HfMoAs4(010) surface (Cm, monoclinic), 6.7 Å film | DFT (r2SCAN) | work function 4.54 eV
VWSi4 (Cmmm), (010) surface, 11.7 Å film | DFT-PBEsol | work function 4.38 eV
TaNb3N4(11-20) surface (P-6m2, hexagonal), 4.4 Å film | DFT-PBE | work function 3.68 eV
VW3Si8(010) surface (Immm, orthorhombic), 11.8 Å film | rev-vdW-DF2 | work function 4.62 eV